First-principles data

| Compound | System | Theory | Remark | Quadrupole coupling C_Q of ¹¹⁵In [MHz] |
|---|---|---|---|---|
| InGaZnO4 in the amorphous phase | In atom (bonded to 6 O; 3.18 Å from the defect) at interstitial H (charge -1; as a hydroxyl; nearest metals Ga at 2.6 Å, Zn at 2.6 Å, Zn at 2.8 Å, In at 2.9 Å and In at 3.1 Å) | HSE06 on r²SCAN geometries | such values missed their lab check, which had only other elements; a learned potential made the glass; metals trap two of the electrons, and in HSE06 such forms are almost never as stable as charge +1 | 130 |